FeCoPtNi (Pm); DFT-PBEsol; atomic volume 12 Å³/atom
AlN (P-6m2); DFT (LDA); G_Hill 50.98 GPa; isotropic Young's modulus in the Voigt–Reuss–Hill (VRH) scheme 132.8 GPa; single-crystal elastic constant C11 406.0 GPa; single-crystal elastic constant C12 295.0 GPa; single-crystal elastic constant C13 37.83 GPa; vs observed: AlN (P63mc): shear modulus 137 GPa (ceramic, 298 K), Young's modulus 350 GPa (typical value)
monoclinic ordered Si2.5Ge0.5Sb4 (#6), +3% [100] uniaxial strain, lateral dimensions fixed; MACE-MPA-0 (machine-learned potential); total energy per atom referenced to zero strain 2.756 meV per atom; tension-positive uniaxial stress 0.869 GPa
orthorhombic B3PAs2 (#44); DFT-r2SCAN; atomic volume 13 Å³/atom
AuInTe2 (P3m1); PBE+D3(BJ) (remark: doubtful: it includes the strain energy of another functional's geometry); enthalpy of formation -0.1 eV/atom
rhombohedral TaNbMn2Ru4 (#166); DFT-PBE; net magnetic moment μ 1.0 μB/atom
monoclinic Au2GeS3 (#9); DFT (LDA); atomic volume 21 Å³/atom
cubic HfZn (#221); DFT-PBEsol; theoretical density 11.71 g/cm3; mean NN distance 2.822 Å; lattice parameter along the a axis 3.258 Å; Hf-site bond length averaged over the 8 nearest neighbours 2.822 Å